First-principles data

r²SCAN+rVV10 predicts that the reaction NH3(g) → NH2* + H* (dissociative adsorption; NH2 goes to the Si atom and H to the C atom) at an atom of a step's edge and a top atom bonded to it (bare Si and bare C) on otherwise H-covered 4H-SiC(000-1) with bilayer steps (2.62 nm² cell) has a N-Si distance at the transition state (a bond that the reaction forms) of 1.86 Å, a H-C distance at the transition state (a bond that the reaction forms) of 1.59 Å, a N-H distance at the transition state (a bond that the reaction breaks) of 1.26 Å and a lower bound on the transition state's imaginary frequency of 1410 cm-1.